Computed values

| compound | space group | theory | CBM effective mass [m0] |
|---|---|---|---|
| MgZn5S3Te3 | P3m1 | r²SCAN | 0.18 |